First-principles data

## monoclinic Mn₃Rh₂Se₈ in C2/m, Mo_{Mn} (site 1 of 2), 1 out of 6
PBEsol results
remark: not the ground state; doubtful
ΔE_sub: 1.0 eV

## orthorhombic V₂Mo₂Ge₃Si₅ in Amm2, Zr_{V} (next to 3 Ge and 7 Si), 1 out of 6
LDA results
remark: doubtful: it includes the strain energy of another functional's geometry
ΔE_sub: 0.3 eV